formula & space group & system & theory & remark & result \\
\hline
the aqueous conversion of [Fe(NO3)(H2O)5]⁺ (octahedral, quintet, ligand bound by 1 O) to [Fe(NO3)(H2O)4]⁺ (octahedral, quintet, ligand bound by 2 O) & - & balanced by liquid water; ligand, in any protonation state: nitrate & PBE0-D3(BJ)/SMD//B3LYP-D4 with no outer waters & not checked against measurements & standard Gibbs energy change at 25 °C 7.4 kJ/mol \\
polar orthorhombic (Pca21) ZrO2 with Y on 6.25% of the cation sites and compensating vacancies on 1.56% of the O sites & - & clamped to the polar phase's (111) plane at -2% biaxial strain, in its own lowest orientation, one quasi-random Zr30Y2O63 cell & LDA & not checked against measurements & shortest edge of the pseudocubic cell 5.007 Å; middle edge of the pseudocubic cell 5.034 Å; longest edge of the pseudocubic cell 5.172 Å \\
Al substituting for Ru at the coincidence interface of RuAl(110) with Si-terminated 3C-SiC(111) & - & one antisite atom per 1.64 nm², matched at 13:20 surface cells, rotated by 16.1°, SiC strained by 0.8% and -1.3% & RPBE & the same calculation in r2SCAN missed its lab check; an idealized interface, with no sites tried inside the SiC & Rice-Wang change in the work of separation per antisite atom (negative if embrittling) (antisite atom on the RuAl fracture surface) -0.58 eV \\
amorphous Al$_2$O$_3$ surface bearing 7.2 OH groups per nm² & - & reaction SiH3Me → SiH2Me* + H* (SiH3Me = methylsilane), in-plane cell area 1.11 nm², pressure of the gas 10 Pa & transition-state theory on r²SCAN+rVV10 & this method missed its lab check on sticking probabilities; includes a surface proton's move; one patch of a glass that a learned potential made; the slab has a lower form; with estimated vibrations & log10 of the prefactor of the reaction from the adsorbed state in s⁻¹ (250 °C) 10.5; log10 of the rate constant of the reaction from the adsorbed state in s⁻¹ (250 °C) 0.9 \\
TaN(001)/amorphous HfO$_2$/TaN(001) & - & Ta atom (bonded to 5 N at 2.16 to 2.30 Å, 1 O at 2.20 Å and 2 Ta at 2.71 to 2.80 Å; in the electrode's outer plane) in a stack & LAK ΔSCF on r²SCAN geometries & atoms' shifts narrowly missed their lab check; one small model of the interface & difference of the Ta 4f binding energy from that of gaseous TaF5 (the solid's counted from the Fermi level, and the gas's from the vacuum level) -11.82 eV; core-level Ta 4f binding-energy shift (relative to the mean line inside the electrode) -0.16 eV \\
oxygen-deficient wurtzite ZnO (4.17% of O sites vacant, no charge compensation) & - & zero stress, Zn$_{48}$O$_{46}$ supercell, lowest-energy unconstrained polarization switching path found for 48 formula units & GGA-PBEsol & not checked against measurements & switching barrier 56.2 meV per formula unit \\
Al–Nb pair (neutral atoms, isolated) & - & lowest-energy spin-unrestricted solution found & scalar-relativistic Hartree-Fock & unlike r2SCAN's & net number of unpaired spins (0.2 Å apart) 2; net number of unpaired spins (1 Å apart) 4; net number of unpaired spins (1.8 Å apart) 6 \\
second transition state in the aqueous cleavage of the Si-O bond of SiF2-O in the ring SiF2O(SiH2O) (a cluster model of strained SiO2) by HF2⁻ & - & 3 further explicit waters, etchant at 1 mol/L, associative path; at this point: 2 H transfers & ωB97M-V/SMD//B3LYP-D4 & - & Si-O Wiberg bond order (bond to the leaving group) 0.52; intrinsic atomic orbital charge on the central Si 1.96 e; intrinsic atomic orbital charge on the leaving O -1.09 e \\
N-transfer step from adsorbed NCCN to the Ir(211) surface, NCCN* → CCN* + N* & - & - & RPBE//rev-vdW-DF2 & - & activation barrier from the adsorbed reactant 0.49 eV \\
amorphous Ga-Zn mixed oxide with a molar Ga-to-Zn ratio of 5:1 & - & hydroxyl's H at interstitial H (charge +1) & HSE06 on r²SCAN geometries & such values missed their lab check, which had only other elements; a learned potential made the glass; some sites include a lasting rearrangement of the glass & size of the quadrupole coupling C_Q of ²H (mean over 8 sites) 0.238 MHz; size of the quadrupole coupling C_Q of ²H (lowest of 8 sites) 0.110 MHz; size of the quadrupole coupling C_Q of ²H (highest of 8 sites) 0.295 MHz; scatter (1σ) of the size of the quadrupole coupling C_Q of ²H (over 8 sites) 0.064 MHz \\
zinc-blende gallium antimonide & #216 & Si$_\text{Ga}$, BTE-RTA, T = 300 K, q = +1, n$_{def}$ = 1e20 cm⁻³, carrier-phonon scattering not included & PBEsol (partly with r²SCAN force constants) + T-matrix and Boltzmann transport & the same calculation in r2SCAN missed its lab check on dopants that give free carriers; the defect's scattering is probably a little low; the host's gap nearly or wholly closes in this functional & phonon frequency (below which 50% of the heat is carried) 1.1 THz; phonon mean free path (below which 50% of the heat is carried) 480 nm \\
Pt(001)/P4mm-BaTiO$_3$(001)/Pt(001) junction in short circuit & - & 25 cation planes thick, ending in TiO2, fcc Pt strained to fit the film, abrupt single-domain model & spin-polarized r²SCAN+rVV10 on geometries relaxed without spin & the same calculation in HSE06 missed its lab check; carriers spilled into the film in r2SCAN+rVV10, so barriers and fields reflect a pinned band edge, not the interface & electron barrier (interface that the polarization points away from) 0.36 eV; electron barrier (interface that the polarization points toward) -0.24 eV; hole barrier (interface that the polarization points away from) 1.85 eV; hole barrier (interface that the polarization points toward) 2.46 eV \\
H-covered 4H-SiC(0001) with bilayer steps, apart from the reacting sites & - & reaction H(g) + Cl* → HCl(g) (abstraction by a radical) at a surface C atom at a step's edge, neighbouring C atom carrying H, lateral cell area 2.62 nm² & ωB97M-V//r²SCAN+rVV10 with a CCSD(T) cluster correction & r2SCAN+rVV10 missed its lab check on barriers & activation barrier (from the adsorbed state) 0.12 eV; transition-state energy (relative to the separated reactants) 0.15 eV; reverse barrier (from the adsorbed products) 1.60 eV; overall barrier (largest rise from any state to a later one, desorption included) 0.18 eV \\
NO⁻ formation from gaseous Co(CO)(NO)(PH$_3$) by electron-induced ion-pair dissociation, leaving Co(CO)(PH$_3$)⁺ & - & - & ωB97M-V//ωB97X-D3(BJ) & not checked against measurements; unsure, as CCSD(T) disagrees; spin-contaminated & thermochemical threshold energy at 0 K 7.44 eV \\
amorphous In-Ga-Zn oxide (In:Ga:Zn = 1:1:2) & - & O atom (neighbours Zn at 1.88 Å (which has 3 O), Zn at 1.98 Å (4 O), Zn at 2.07 Å (4 O), In at 2.17 Å (6 O); 3.48 Å from the defect) at an O vacancy holding one H (charge -1; as H on metal; the missing O was bonded to 2 In and 2 Zn; nearest metals In at 1.7 Å, Zn at 1.9 Å, Zn at 2.0 Å, Zn at 2.6 Å and Zn at 3.3 Å) & HSE06 ΔSCF on r²SCAN geometries & not checked against measurements; a learned potential made the glass; it may ionize in a larger cell; metals trap two of the electrons, and in HSE06 such forms are almost never as stable as charge +1; includes a lasting rearrangement of the glass; without the cell's charged background, about 0.2 eV higher per unit of positive charge & core-level O 1s binding-energy shift (relative to its element's mean in the defect-free film) 0.16 eV \\
substrate-free brookite-type TiO$_2$ film ((100) orientation, 6 cation layers) & - & indices based on a 9.2 × 5.4 × 5.1 Å unit cell, F substituted for 1 O per 28 Å² on each face, 2 F per O removed & one-shot HSE06 on r²SCAN+rVV10 orbitals and geometries & not checked against measurements; the k-mesh can miss a band edge & ionisation energy (mean of both faces) 9.50 eV \\
reaction C$_5$F$_{10}$O(g) + e⁻ → CF$_3$CFC(O)CF$_3$⁻(g) + CF$_3$⁺(g) + e⁻ & - & parent molecule: perfluoro(3-methyl-2-butanone) & r²SCAN-D4//ωB97X-D3(BJ) & not checked against measurements & thermochemical threshold energy at 0 K 8.98 eV \\
one N atom replacing one O atom in amorphous In-Ga-Zn oxide (In:Ga:Zn atomic ratio 3:1:2) & - & at an O site originally bonded to Zn at 1.94 Å, Ga at 1.95 Å, Zn at 2.06 Å, In at 2.24 Å & HSE & a learned potential made the glass; not checked against measurements, and a related check on crystals missed; a single hole may be bound too weakly; one site in one model; may include the glass's own relaxation & effective correlation energy U -1.03 eV \\
β-Si$_3$N$_4$(0001) surface terminated with 6.0 OH nm⁻² and 6.0 NH nm⁻² & - & reaction O-H* + Hf(NEtMe)4 → O-Hf(NEtMe)3* + HNEtMe (Hf(NEtMe)4 = tetrakis(ethylmethylamido)hafnium), 1.50 nm² of surface per supercell & r²SCAN+rVV10 & the slab has a lower form & length of the new Hf-O bond in the product 2.02 Å \\
Si substituting for Al at the Σ3 (111)[1-10] symmetric tilt grain boundary in CsCl-type IrAl & - & substituting on the most open Al site, one solute atom per 0.62 nm² & r²SCAN & not checked against measurements & segregation energy from a substitutional site in bulk IrAl (negative if bound) -0.29 eV \\
gas-phase dissociation SiPh(OMe) → SiPh + OCH3 & - & - & CCSD(T)//ωB97X-D3(BJ) & not checked against measurements & bond dissociation energy at 0 K 4.73 eV \\
gas-phase ion-pair formation e⁻ + SiH3(CH2SiMe3) → SiH2(CH2SiMe3)⁺ (rearranged) + H⁻ + e⁻ & - & - & CCSD(T)//ωB97X-D3(BJ) & not checked against measurements & thermochemical threshold energy at 0 K 9.36 eV \\
gaseous Ru(OH)3 & - & name: trihydroxoruthenium & CCSD(T)//ωB97X-D3(BJ) & not checked against measurements; a ground state's spin is unsure & adiabatic electron affinity 1.55 eV; anion vertical detachment energy 1.61 eV \\
gas-phase reaction WBr4 → WBr3 + Br & - & - & a collision-limit estimate on PBE0-D3(BJ) & not checked against measurements & log10 of an upper bound on the high-pressure rate constant in s⁻¹ (200 °C) -17.4; log10 of an upper bound on the high-pressure rate constant in s⁻¹ (300 °C) -11.3; log10 of an upper bound on the high-pressure rate constant in s⁻¹ (400 °C) -7.1 \\